[r²SCAN] 4H-silicon carbide (P6₃mc), Wᵢ, 4H, q = 0 (remark: such values missed their lab check): initial-state C 1s binding-energy shift from the perfect crystal (mean over 3 atoms 2.2 Å from the defect's centre) = 0.26 eV, initial-state C 1s binding-energy shift from the perfect crystal (mean over 3 atoms 2.3 Å from the defect's centre) = 0.67 eV
[r²SCAN] carbon (C) (Fd3̄m), Al_C-O_C complex, q = -1 (remark: such values missed their lab check): initial-state C 1s binding-energy shift from the perfect crystal (mean over 2 atoms 3.0 Å from the defect's centre, the lower in value of 2 sorts there) = -1.10 eV, initial-state C 1s binding-energy shift from the perfect crystal (mean over 3 atoms 3.0 Å from the defect's centre, the higher in value of 2 sorts there) = -0.41 eV, initial-state C 1s binding-energy shift from the perfect crystal (one atom 3.4 Å from the defect's centre) = -0.29 eV